First-principles data

Task: estimate the r2SCAN result for Ag2Sc2GeO6 (C2/m).
Answer: E_f -2.2 eV/atom